DFT results

With r2SCAN+rVV10//rev-vdW-DF2, we obtain for CH3C(CH3)NCH(ads) → CH3C(CH2)NCH(ads) + H(ads) on NiSi(010) (Ni/Si termination, b < a < c) (remark: the same calculation in rev-vdW-DF2 missed its lab check) an activation energy from the adsorbed reactant of 0.91 eV.
Calculations on a vertical stack of monolayer GaSe (top) and polar monolayer CuBiP2Se6 (bottom) ((√3×√3)R30° on (1×1), polar layer strained to fit, with GaSe on its Cu-free face and its dipole pointing away from that face) with rev-vdW-DF2 (remark: not checked against measurements; sensitive to the choice of valence shells) yield an E_b of 16.46 meV/Å² and a vertical distance between the nearest atomic planes of adjacent layers of 3.190 Å.